InTi$_{3}$C (#65)
functional: HSE06 hybrid DFT
remark: doubtful: it includes the strain energy of another functional's geometry
formation enthalpy: -0.6 eV per atom

AlGaRu$_{2}$ (#123), in the unit cell of Co$_{2}$GaAl
functional: HSE06 hybrid DFT
calculated energy band gap: 0.0 eV

AlGaNP (#156), ε_[11$\bar{2}$0] = -2.25%, uniaxial
functional: DFT (PBEsol)
total energy per atom referenced to zero strain: 3.436 meV/atom
uniaxial stress σ (positive in tension): -3.556 GPa

Cd2BeS2Te (I-4m2)
functional: DFT (PBEsol)
remark: without LO-TO splitting
top zone-centre optical mode: 469 cm-1

Ti$_{2}$ZnMg$_{3}$O$_{8}$ (#166)
functional: DFT (PBEsol)
formation enthalpy: -2.8 eV per atom

L12 PbPt$_{3}$
functional: BEEF-vdW
remark: without LO-TO splitting
top zone-centre optical mode: 139 cm-1

Ga$_{3}$Co$_{2}$Mn (#123)
functional: r2SCAN meta-GGA
formation enthalpy: -0.2 eV per atom

PdPbF6 (R-3), -1% biaxial strain in the (0001) plane
functional: PET-MAD-S 1.6+D3(BJ) (machine-learned potential)
mean atomic volume: 15 Å³ per atom

Ba$_{2}$LiSbO (#123)
functional: DFT-LDA
remark: doubtful: it includes the strain energy of another functional's geometry
formation enthalpy: -1.6 eV per atom

SnPb$_{2}$MgS$_{4}$ (#10), ε_[100] = -1.2%, uniaxial
functional: r2SCAN meta-GGA
remark: without LO-TO splitting
top zone-centre optical mode: 249 cm-1

NiHfP (#194)
functional: SCAN
N(E) within ~0.2 eV of E$_{F}$: 0.458 states/eV per atom

Mg$_{2}$SiO$_{4}$ (#164)
functional: r2SCAN meta-GGA
a-axis lattice constant: 5.939 Å
c lattice constant: 4.777 Å
crystal density: 3.202 g/cm³
average nearest-neighbor distance: 1.768 Å
mean nearest-neighbour (NN) distance of silicon for a coordination number of 4: 1.645 Å
lab value: Mg2SiO4 (forsterite, Pnma): density 3.22 g/cm³ (specific gravity)